First-principles data

Within GGA-PBEsol, an Y_La center (11-fold site) in lanthanum cobalt germanide (La2CoGe2) in C2/m, monoclinic (1 in 12) is found to have a DOS within ~0.4 eV of E_F of 0.818 states/eV per atom. Within r2SCAN+SOC, a Nb_Ta^{×} center in titanium tantalum niobium carbide (TiTa2NbC4) in P4/mmm, tetragonal (32-atom cell) is found to have a DOS within ~0.4 eV of E_F of 0.310 states/eV per atom.